Calculated properties

1. CF2 adsorbed on bare α-Al2O3(1-102), coverage 0.82 per nm², intact: ωB97M-V//r2SCAN+rVV10 (remark: not checked against measurements; at best metastable, as a reacted form is lower in r2SCAN+rVV10; a bond of the surface opens) E_ads (negative for stable adsorption) -1.25 eV
2. methanol adsorbed on clean Au(111), adsorbed as the whole molecule, 0.86 per square nanometre: r2SCAN+rVV10 (remark: this method missed its lab check; the real surface's reconstruction is left out) E_ads (negative for stable adsorption) -0.47 eV
3. O3 on Ru(10-15) in the presence of preadsorbed acac (1.8 ligands/nm²), 1.69 nm² cell, acac: acetylacetonate: optB88-vdW//rev-vdW-DF2 (remark: the same calculation in rev-vdW-DF2 missed its lab check on clean surfaces; the program warned about an electronic state; includes a transfer of charge that depends on the cell, and is probably overstated; an adsorbed state may be short-lived; only a state on top of the layer, and a chemisorbed one may have been missed; it may split as it lands) adsorption energy (negative values indicate binding) -0.83 eV
4. SiHMe3 adsorbed on bare GaN(10-10), coverage 1.01 per nm², intact: ωB97M-V//r2SCAN+rVV10 (remark: not checked against measurements; at best metastable, as a reacted form is lower in r2SCAN+rVV10) E_ads (negative for stable adsorption) -0.92 eV